{"compound": "MoSeTe", "space_group": "P-6m2", "system": "-1.5% biaxial strain in the (0001) plane", "method": "PBE+D3(BJ)", "remark": "without LO-TO splitting", "ω_max(Γ) [cm-1]": 341}
{"compound": "ordered Ta₀.₇₅Nb₀.₂₅C", "space_group": "C2/m, monoclinic", "system": "+0.5% [001] uniaxial strain", "method": "r2SCAN meta-GGA", "distance from niobium to the furthest atom in its first coordination sphere [Å]": 2.256, "mean ε_trans [%]": -0.121}
{"compound": "Y₂GeSiO₇", "space_group": "Cm, monoclinic", "method": "GGA-PBEsol", "E_form [eV/atom]": -3.02}
{"compound": "TaNbO₅", "space_group": "Pm, monoclinic", "system": "biaxially strained by +1% in the (010) plane", "method": "GGA-PBE", "remark": "doubtful", "electron band mass [m0]": 0.73}
{"compound": "Zn₅SSe₂Te₂", "space_group": "Imm2, orthorhombic", "system": "-0.8% [100] uniaxial strain", "method": "DFT-LDA", "hole effective mass m_h* harmonically averaged over directions [m0]": 0.194}
{"compound": "ordered NiSe₀.₅Te₀.₅", "system": "ultrathin sheet", "method": "GGA-PBEsol", "lattice parameter along the a axis [Å]": 3.741, "average nearest-neighbor distance ⟨d_NN⟩ [Å]": 2.337, "z_max − z_min of the atomic positions [Å]": 3.428}
{"compound": "SnPtSe₄", "space_group": "C2/m, monoclinic", "method": "r2SCAN+D3(BJ)-ATM", "D(E) averaged from about 0.2 eV below to about 0.2 eV above E_F [states/eV per atom]": 0.077}
{"compound": "IrPt", "space_group": "R3̄m, rhombohedral", "method": "MACE-MPA-0 (machine-learned potential)", "remark": "without LO-TO splitting", "ω_max(Γ) [cm-1]": 176}
{"compound": "SrCd₂As₂", "space_group": "P3̄m1, trigonal", "method": "PBE+D3", "V/N [Å^3/atom]": 25.7}
{"compound": "WCrS₂Se₂", "space_group": "P3m1, trigonal", "system": "biaxially strained by -1% in the (0001) plane", "method": "r2SCAN meta-GGA", "theoretical smallest direct gap [eV]": 0.657}
{"compound": "CrNbS₄", "space_group": "P6̄m2, hexagonal", "system": "under an applied pressure of 6 GPa", "method": "rVV10", "remark": "doubtful", "relative volume change [%]": -8.904}
{"compound": "Bi2Te3", "system": "sheet", "method": "GGA-PBEsol", "E_vac − E_VBM [eV]": 5.40}